DFT results

substitutional N$_2$ on the Te site in a freestanding 2H-MoTe$_2$ monolayer by rev-vdW-DF2 (remark: such values missed their lab check) -> transition level above valence band (+2/+1) -0.26 eV, transition level below conduction band (+2/+1) 1.36 eV, transition level relative to the vacuum level (+2/+1) -5.34 eV, transition level above valence band (+1/0) 0.32 eV, transition level below conduction band (+1/0) 0.79 eV, transition level relative to the vacuum level (+1/0) -4.76 eV
gas-phase reaction BCl$_3$ + HN(CH$_3$)$_2$ → BCl$_2$N(CH$_3$)$_2$ + HCl by ωB97X-D3(BJ) -> reaction entropy at 298 K and 1 bar -20.1 J/(mol K), zero-point contribution to the reaction enthalpy -7.7 kJ/mol
bcc W(110) / C54 TiSi2(001) junction, bottom-to-top sequence, commensurate at 11:4 surface unit cells, largest strain 1.7%, close-packed rows of consecutive crystals misoriented by 12°, indexed with a < b < c by DFT (PBEsol) (remark: the same calculation in r2SCAN missed its lab check; an idealized interface) -> work of adhesion (between the lower W and the upper TiSi2) 4.50 J/m²
amorphous SiO2 with 4.1 OH per nm², reaction O-H* + Ru(cymene)(chd) → O-Ru(chd)(cymene·H)* (Ru(cymene)(chd) = (1,3-cyclohexadiene)(p-cymene)ruthenium) at a full inhibitor layer of bis(dimethylamino)dimethylsilane (bound by SiMe2(NMe2)2 + H* → SiC4H12N* + C2H7N; 2.1 per nm²), 1.45 nm² cell, gas at 10 Pa by transition-state theory on r2SCAN+rVV10 (remark: not checked against measurements; from a constrained structure, not a true saddle; one patch of a glass that a learned potential made; the product can fall back, so it assumes a further step that takes 1 s; the slab has a lower form; with estimated vibrations) -> log10 of the net rate per site in s⁻¹, ignoring competing reactions (150 °C) -29.1, log10 of the net rate per site in s⁻¹, ignoring competing reactions (250 °C) -26.7, log10 of the net rate per site in s⁻¹, ignoring competing reactions (350 °C) -25.0